First-principles data

When Ti5MoFe4 (P4/mmm) is calculated with r²SCAN, the volume is 13.3 Å³ per atom.

We ran r²SCAN on ZrRhSn (P-62c) and found that its volume is 19.0 Å³ per atom.

We ran r²SCAN on Hf2TiCo2Si3 (Cmcm) and found that its volume is 14.6 Å³ per atom.

When ordered LaNiGe0.5Si0.5 (P4mm) is calculated with r²SCAN, the volume is 20.6 Å³ per atom.